Computed values

low-density a-InGaZnO₄ (ρ = 5.24 g/cm³), O atom (bonded to 2 Ga and 1 Zn; to 2 Ga and 2 Zn without the defect; 3.96 Å from the defect) at interstitial H (charge -1; as H on metal; nearest metals In at 1.8 Å, In at 1.9 Å, Zn at 2.8 Å, Zn at 3.0 Å and Zn at 3.3 Å) by r2SCAN meta-GGA (remark: such values missed their lab check; a learned potential made the glass; usually not the lowest form at this charge; includes a lasting rearrangement of the glass) → quadrupole coupling C_Q of ¹⁷O 5.48 MHz, field-gradient asymmetry η 0.48